DFT results

| compound | case | theory | mean length of the As atom's bonds to the host (in the top atomic layer (a covered site)) [Å] | mean As–host bond distance, first atomic layer (threefold site) [Å] | average bond length between As in the third atomic layer and its host neighbors [Å] | mean As-host bond length, fifth atomic layer [Å] |
|---|---|---|---|---|---|---|
| H-precovered GaN(000-1) | neutral As atom on N's site, θ(H) = 3/4, in-plane cell area 1.05 nm² | r2SCAN+rVV10 | 2.35 | 2.37 | 2.29 | 2.26 |